Computed values

With r2SCAN meta-GGA, we obtain for RbGa3O5 [Pna21] a bulk modulus of 79 GPa.
Calculations on V4Au2C3 [P-3m1] with r2SCAN meta-GGA yield a ΔEf of -0.47 eV/atom.
Calculations on orthorhombic MnIrBi4 [P21212, no. 18] with r2SCAN+rVV10 yield an average volume per atom of 25.6 Å³ per atom.
Calculations on the (10-14) rhombohedral Ca3Ta4O12F2 surface [R-3m, no. 166] with r2SCAN meta-GGA yield a surface energy of 1.23 J m⁻².
With r2SCAN meta-GGA, we obtain for rhombohedral Zn2AuInS4 [R-3m, no. 166] a bulk modulus of 74 GPa.
With r2SCAN meta-GGA, we obtain for Mo2Ru5Zn3 [Cmcm] a bulk modulus of 228 GPa.
With HSE06 hybrid DFT, we obtain for triclinic AuGa24B7N32 [P1, no. 1] (remark: the magnetic order is undecided) a maximum magnetic moment on an individual atom of 0.41 μ_B and a Js of 0.03 T.
With HSE06 hybrid DFT, we obtain for orthorhombic Tl2WO6 [P212121, no. 19] a calculated smallest valence-to-conduction band separation at the same k-point of 2.63 eV, a mass density of 9.44 g/cm3 and a signed distance to the hull of all other phases (positive above) of 32 meV atom⁻¹.